Simulation summary

According to r2SCAN+rVV10, Cr(110) in contact with Pd2Si(0001) has an interfacial cleavage energy of 3.35 J m-2, a W_adh (upper limit 2 × metal surface energy) of 3.35 J m-2, a contact angle of 86 degrees and a metal–substrate distance of 1.94 Å.